Simulation summary

MgCoSb (F4̄3m) / r2SCAN-L / density of states within about 0.4 eV of the Fermi energy 0.924 states/eV per atom